Formula & Case & Theory & Remark & Peak electron-impact total ionization cross section (TICS) [Å²] \\
\hline
gaseous ZnCpCl & name: chloro(cyclopentadienyl)zinc & binary-encounter-Bethe (BEB) theory on G0W0 levels//ωB97X-D3(BJ) & this method missed its lab check & 17.3 \\
gaseous Sn(MeCp)2 & name: bis(methylcyclopentadienyl)tin & binary-encounter-Bethe (BEB) theory on G0W0 levels//ωB97X-D3(BJ) & this method missed its lab check & 35.8 \\
gaseous ZnMe2(PMe3) & name: dimethyl(trimethylphosphine)zinc & binary-encounter-Bethe (BEB) theory on Hartree-Fock orbitals with an ωB97M-V threshold & this method missed its lab check & 21.1 \\
gaseous Zn(NHtBu) & name: (tert-butylamido)zinc & binary-encounter-Bethe (BEB) theory on G0W0 levels//ωB97X-D3(BJ) & this method missed its lab check & 17.6 \\
gaseous PH2Br & name: bromophosphine & binary-encounter-Bethe (BEB) theory on G0W0 levels//ωB97X-D3(BJ) & this method missed its lab check & 8.95 \\
gaseous InH2(NMe2) & name: (dimethylamido)dihydridoindium & binary-encounter-Bethe (BEB) theory on G0W0 levels//ωB97X-D3(BJ) & this method missed its lab check & 14.1 \\
gaseous GeMe2(NH2) & name: amidodimethylgermanium & binary-encounter-Bethe (BEB) theory on Hartree-Fock orbitals with an ωB97M-V threshold & this method missed its lab check & 12.1 \\
gaseous SbO2Br & name: bromodioxoantimony & binary-encounter-Bethe (BEB) theory on Hartree-Fock orbitals with an ωB97M-V threshold & this method missed its lab check & 9.54 \\